{"compound": "gas-phase reaction HfF4(C2H4) → HfF4 + C2H4", "method": "ωB97M-V//PBE0-D3(BJ)", "remark": "not checked against measurements", "bond dissociation enthalpy at 298 K [kJ/mol]": 33.0, "Gibbs energy of reaction at 298 K and 1 bar [kJ/mol]": -2, "Gibbs energy of reaction at 500 K and 1 bar [kJ/mol]": -28, "Gibbs energy of reaction at 700 K and 1 bar [kJ/mol]": -53}
{"compound": "a-Si3N4 with 4.3 NH2/nm² and 4.3 NH/nm²", "system": "reaction N-H* + Ru(EtCp)2 → N-Ru(EtCp)* + EtCpH (Ru(EtCp)2 = bis(ethylcyclopentadienyl)ruthenium) at a full inhibitor layer of CF3COOH (bound by CF3COOH + NH2* → C2O2F3* + NH3; 3.4 per nm²), in-plane cell area 1.16 nm²", "method": "HSE06-D3(BJ)//r2SCAN+rVV10", "remark": "not checked against measurements; its edge-sharing tetrahedra may be unusually reactive; one patch of a glass that a learned potential made; the slab has a lower form", "transition-state energy (relative to the separated reactants) [eV]": 3.86, "activation barrier (from the adsorbed state) [eV]": 4.44, "shift of the transition-state energy by the inhibitor (inhibited less uninhibited surface, each at its best site) [eV]": 2.18, "reaction energy (from the separated reactants to the adsorbed products) [eV]": 2.64, "reaction energy (from the separated reactants to the separated products) [eV]": 2.98}